Simulation summary

We ran r²SCAN+rVV10 on non-crystalline C<sub>33</sub>H<sub>27</sub>Si<sub>27</sub>N<sub>13</sub> (density 2.168 g/cm³) (remark: a learned potential made the glass) and found that its vibrational specific heat (harmonic, T = 500 K) is 1.22 J/(g K) and its vibrational specific heat (harmonic, T = 600 K) is 1.33 J/(g K). We ran r²SCAN+rVV10 on non-crystalline 61B<sub>2</sub>O<sub>3</sub>-30BaO-9Al<sub>2</sub>O<sub>3</sub> (mol%) (remark: a learned potential made the glass) and found that its vibrational specific heat (harmonic, T = 500 K) is 0.784 J/(g K) and its vibrational specific heat (harmonic, T = 600 K) is 0.842 J/(g K). We ran DFT (r2SCAN) on non-crystalline Ge<sub>36</sub>Te<sub>29</sub>Se<sub>35</sub> (remark: a learned potential made the glass) and found that its static relative permittivity ε<sub>r</sub> is 16.469. When non-crystalline (HfO<sub>2</sub>)<sub>0.452</sub>(SiO<sub>2</sub>)<sub>0.418</sub>(Al<sub>2</sub>O<sub>3</sub>)<sub>0.13</sub> is calculated with r²SCAN+rVV10 (remark: a learned potential made the glass), the Cahill minimum lattice thermal conductivity at room temperature is 1.0 W m⁻¹ K⁻¹, the Cahill-Pohl lower limit to the thermal conductivity at high T is 1.2 W m⁻¹ K⁻¹, the longitudinal sound velocity v<sub>l</sub> is 5.31 km s⁻¹ and the shear wave velocity is 2.93 km s⁻¹. We ran a learned potential on amorphous Si51La41Al8 oxynitride with 9% N and found that its volumetric mass density is 4.290 g/cc, its number density of atoms is 69.219 atoms/nm³ and its ⟨CN_cation⟩ is 5.345. When non-crystalline Si<sub>0.44</sub>Al<sub>0.33</sub>Ca<sub>0.23</sub>O<sub>0.642</sub>N<sub>0.642</sub> is calculated with r²SCAN with HSE06's shift (remark: a learned potential made the glass), the computed optical band gap (Tauc) is 4.792 eV and the refractive index at a wavelength of 633 nm is 1.855. When SiTiO<sub>x</sub> glass (Si:Ti = 90:10) is calculated with hybrid DFT (HSE06) (remark: a learned potential made the glass), the computed bandgap with tail states is 5.552 eV. We ran hybrid DFT (HSE06) on Si on O's site in amorphous Ta2O5 (mean over sites) (remark: this method failed its lab check; a learned potential made the glass) and found that its E(+2/+1) - E<sub>VBM</sub> is 4.10 eV, its E<sub>CBM</sub> - E(+2/+1) is 0.78 eV, its E(+1/0) - E<sub>VBM</sub> is 3.82 eV, its E<sub>CBM</sub> - E(+1/0) is 1.06 eV, its E(0/−1) - E<sub>VBM</sub> is 4.45 eV and its E<sub>CBM</sub> - E(0/−1) is 0.43 eV. When non-crystalline (Nb<sub>2</sub>O<sub>5</sub>)<sub>0.435</sub>(La<sub>2</sub>O<sub>3</sub>)<sub>0.304</sub>(HfO<sub>2</sub>)<sub>0.261</sub> is calculated with r²SCAN+rVV10 (remark: a learned potential made the glass; this method failed its lab check; its conductivities tend to be low), the κ<sub>AF</sub>(300 K) is 0.731 W m⁻¹ K⁻¹ and the coefficient of thermal diffusivity at room temperature is 0.324 mm²/s. When non-crystalline (In<sub>2</sub>O<sub>3</sub>)<sub>0.869</sub>(SiO<sub>2</sub>)<sub>0.131</sub> is calculated with r²SCAN+rVV10 (remark: a learned potential made the glass), the Cahill minimum lattice thermal conductivity at room temperature is 0.89 W m⁻¹ K⁻¹, the Cahill-Pohl lower limit to the thermal conductivity at high T is 0.99 W m⁻¹ K⁻¹, the longitudinal sound velocity v<sub>l</sub> is 4.96 km s⁻¹ and the shear wave velocity is 2.50 km s⁻¹. We ran DFT (r2SCAN) on Mg on Al's site in amorphous Zr2Al2O7 (mean over sites, Fermi level at the valence band's top, against hcp Mg and fcc Al) (remark: the same calculation in HSE06 failed its lab check; a learned potential made the glass) and found that its formation energy for q = 0 is 3.23 eV and its formation energy for q = -1 is 3.55 eV. When non-crystalline (SiO<sub>2</sub>)<sub>0.667</sub>(B<sub>2</sub>O<sub>3</sub>)<sub>0.233</sub>(P<sub>2</sub>O<sub>5</sub>)<sub>0.1</sub> is calculated with r²SCAN+rVV10 (remark: a learned potential made the glass), the average Born effective charge of B is 2.31 e, the average Born effective charge of O is -1.56 e, the average Born effective charge of P is 3.45 e and the average Born effective charge of Si is 3.29 e.